RhSbSe in P213, No. 198 was studied in DFT (r2SCAN), where its Fröhlich binding energy for holes equals 4 meV and its large-polaron binding energy for electrons equals 10 meV.
Ca2Cu2HfS5 in C2/m, No. 12 was studied in DFT (r2SCAN), where its calcium phonon band centre equals 151 1/cm, its copper phonon band centre equals 122 1/cm, its hafnium phonon band centre equals 102 1/cm and its sulfur phonon band centre equals 245 1/cm.
Within DFT (r2SCAN), TmRuGa3 in Pm-3m, No. 221 is found to have a phonon energy at which the cumulative resistivity at 77 K reaches 50% of its total of 12 meV.
Sr4Hf3SnO12 in P-1 was studied in DFT (r2SCAN), where its strontium phonon band centre equals 131 1/cm, its hafnium phonon band centre equals 169 1/cm, its tin phonon band centre equals 224 1/cm and its oxygen phonon band centre equals 400 1/cm.